Ac₂Ti₂O₇ (Fd3̄m) was studied in r²SCAN+U, where its density equals 7.30 g/cm³ and its energy above competing phases equals 135 meV/atom.
Within r²SCAN+rVV10, In2V3Cl8 (C2/m) is found to have a density of 3.47 g/cm³, an energy above competing phases of 30 meV/atom and a cohesive energy of 3.86 eV/atom.
Ti2CN (P4/mmm) was studied in r²SCAN, where its density equals 5.17 g/cm³, its energy above competing phases equals 6 meV/atom, its cohesive energy equals 6.94 eV/atom and its states at Fermi level equals 0.31 per eV per atom.
Within r²SCAN, strontium digermanide (I4₁/amd) is found to have a density of 5.07 g/cm³, a cohesive energy of 3.72 eV/atom and a states at Fermi level of 0.363 per eV per atom.
Within r²SCAN+D4, Sc₃RhS₆ (C2/c) is found to have a density of 3.59 g/cm³ and an energy above competing phases of 47 meV/atom.
Ba₂Ni₂GeP (Cmc2₁) was studied in r²SCAN, where its density equals 5.76 g/cm³, its energy above competing phases equals 6 meV/atom, its cohesive energy equals 4.22 eV/atom and its states at Fermi level equals 0.44 per eV per atom.
NiGa (P6/mmm) was studied in r²SCAN, where its density equals 7.69 g/cm³, its energy above competing phases equals -2 meV/atom, its cohesive energy equals 4.15 eV/atom and its states at Fermi level equals 0.37 per eV per atom.
Al₄Si₃₃C₃₆ (P3m1) was studied in r²SCAN, where its density equals 3.20 g/cm³, its energy above competing phases equals 72 meV/atom and its cohesive energy equals 6.28 eV/atom.